Calculated properties

Formula, Space group, System, Theory, Remark, Result
Gd2GeO5, P21/c, -, DFT (r2SCAN), -, largest local spin magnetic moment μ_spin 6.926 Bohr magnetons
Ta4IrCo, P4/mcc, "(101) slab, film 9.8 angstroms in thickness", DFT (LDA), -, density of states within about 0.2 eV of the Fermi energy 1.022 states/eV per atom
MgCdTe2, C2/m, "(010) slab, film 6.3 angstroms in thickness", DFT (r2SCAN), doubtful, density of states within about 0.2 eV of the Fermi energy 0.216 states/eV per atom
SrPd2Sb2, P4/nmm, "(100) surface, 9.3 Å film", DFT (r2SCAN), -, mean nearest-neighbor separation 2.748 Å; film thickness (nucleus to nucleus) 7.333 Å; minimum nearest-neighbour distance 2.587 Å
NbRu3, P63/mmc, "(0001) slab, film 6.5 angstroms in thickness", rMS-RPBEl, -, density of states within about 0.2 eV of the Fermi energy 1.140 states/eV per atom
Rb2TiF5, Immm, "(100) surface, 10.0 Å film", r2SCAN+D3(BJ), -, electron affinity 1.4 eV
Y3PTe2, P-3m1, "(10-10) slab, film 3.6 angstroms in thickness", AM05, doubtful, density of states within about 0.2 eV of the Fermi energy 0.758 states/eV per atom
lead dioxide (PbO2), C2/m, "(001) slab, film 8.4 angstroms in thickness", r2SCAN+rVV10, -, electron affinity 7.2 eV
Sr2Pt4Si3, C2, "neutral strontium antisite on the platinum site (4-fold site), supercell of 36 atoms", DFT (r2SCAN), "doubtful: the cells may differ in a second way, such as a distortion that only some of them made, so their differences needn't come from the stated change", maximum host-atom displacement 0.318 Å
Ag2Al2S2TeSe, P1, -, DFT (PBEsol), -, longitudinal wave speed c_L in a polycrystal 4.276 km/s; transverse sound velocity v_t of the polycrystalline aggregate 2.000 km/s; elastic Debye temperature θ_D 233.8 K
Pb2Sn2S3Se, P4mm, "(110) surface, 8.8 Å film", DFT (PBEsol), -, γ_surf 0.3 J/m^2
OsOCl2, Immm, "sheet, 1 layer", BEEF-vdW, doubtful, work function 5.3 eV
YZr3N4, Cmmm, "neutral nitrogen vacancy (next to 1 Y and 5 Zr), supercell of 32 atoms", HISS, -, density of states within about 0.4 eV of the Fermi energy 0.227 states/eV per atom
HfTeHI, R3m, "ultrathin sheet, number of layers: 1", DFT (LDA), doubtful, electron affinity 2.6 eV
LaCuIn2, Cmcm, "(110) slab, film 8.3 angstroms in thickness", rMS-RPBEl, -, density of states within about 0.2 eV of the Fermi energy 0.788 states/eV per atom
D019 Ni3Sn, -, -, vdW-DF3-opt2, -, density of states within about 0.4 eV of the Fermi energy 0.824 states/eV per atom
Nb7B6S, P-1, well-separated dopants, hybrid DFT (HSE06), doubtful: it includes the strain energy of another functional's geometry, pair binding energy (negative = bound) 0.133 eV
Pd6NiAu2Sn6, P3m1, "Ga substituting for Sn (site 4 of 6), 1 in 18", TM, doubtful: it includes the strain energy of another functional's geometry, ΔE_sub -0.2 eV
Mg2GePbP4, I-4, -, MS1, -, average volume per atom 24 Å³ per atom
MgCd2O3, Cmc21, "(100) surface, 15.8 Å film", DFT (PBEsol), -, electron affinity 5.0 eV
TaCrB4, P6/mmm, "copper replacing chromium, 1 of 4 replaced", DFT (LDA), doubtful: it includes the strain energy of another functional's geometry, ΔE_sub 2.0 eV
ZnPo, F-43m, "(110) surface, 11.1 Å film", optB86b-vdW, doubtful: it includes the strain energy of another functional's geometry, γ_surf 0.3 J/m^2
KGeNO, Pca21, "(100) slab, film 14.4 angstroms in thickness", DFT (LDA), -, ionization potential 4.9 eV
HfPtNiZn, I-4m2, "scandium replacing hafnium, 1 of 8 replaced", hybrid DFT (HSE06), -, density of states within about 0.4 eV of the Fermi energy 0.207 states/eV per atom